{"compound": "AlHCp adsorbed on Al-terminated Al3Ti(110)", "method": "rev-vdW-DF2", "nearest-neighbour Al_ads–Ti_surf distance [Å]": 2.57, "shortest bond from adsorbate Al to surface Al [Å]": 2.62, "nearest-neighbour H_ads–Al_surf distance [Å]": 1.79, "d_max(C-C) within the adsorbate [Å]": 1.45, "length of the longest Al-C bond within the adsorbed species [Å]": 2.46, "d_Al–H of the adsorbed species [Å]": 1.79}
{"compound": "Al(C2H5)Br adsorbed on Al-terminated γ-TiAl(110)", "method": "rev-vdW-DF2", "nearest-neighbour Al_ads–Ti_surf distance [Å]": 2.65, "shortest bond from adsorbate Al to surface Al [Å]": 2.86, "nearest-neighbour Br_ads–Al_surf distance [Å]": 2.52, "d_Al–Br of the adsorbed species [Å]": 2.63, "d_Al–C of the adsorbed species [Å]": 1.99, "length of the longest C-H bond within the adsorbed species [Å]": 1.11}